Crystal & Space group & Method & net spin moment [Bohr magnetons per atom] \\
\hline
hexagonal HIn4Ni2Sc3 & P-6 & r2SCAN & 0.00 \\
RbAuTe & Pmma & r²SCANh & 0.00 \\
tetragonal CuNb & P4/nmm & r²SCAN+rVV10 & 0.00 \\
hexagonal AsKSn & P6_3mc & HSE06+D3 & 0.00 \\
orthorhombic Ag2CdSe2SnTe2 & Fmm2 & r²SCAN+rVV10 & 0.00 \\
cubic Ni4Sr3Zn4 & I-43m & r2SCAN & 0.00 \\
rhombohedral AgCoS2 & R-3m & r2SCAN & 0.00 \\
monoclinic S4Sn3 & C2/m & r²SCAN+rVV10 & 0.00 \\